We ran crystal optics for second-harmonic generation (r2SCAN+rVV10's bands, shifted to HSE06's gap) on SrPbCl$_4$ [#31] (wavelength: 1550) and found that its birefringent walk-off at the best phase-matching orientation for a 1550 nm pump is 0.2 deg, its birefringence at 1550 nm is 0.026 and its min. phase-matched λ$_{2ω}$ is 710 nm.

When Sr$_2$AlSi$_2$ [#139] (wavelength: 555, thickness: 10) is calculated with PBEsol, for the best-conducting or the mean polarisation, the energy of the first plasmon for the polarisation of highest conductivity or averaged over polarisations is 10.63 eV.

We ran r2SCAN+rVV10 on Li$_4$CdO$_3$ [#119] and found that its net magnetization is 0.0 Bohr magnetons per atom.

When Ca$_2$P$_2$Se$_6$ [#14] is calculated with r2SCAN with independent particles and HSE06's gap, at 589 nm, the birefringence at 589 nm (if below the direct band gap) is 0.094 and the refractive index n at 589 nm (below the direct band gap) is 2.67.